DFT results

B2 CuPd (110) (Pm$\bar{3}$m, #221), 10.5 Å slab / PBE (remark: doubtful: it includes the strain energy of another functional's geometry) / surface formation energy: 1.55 J m-2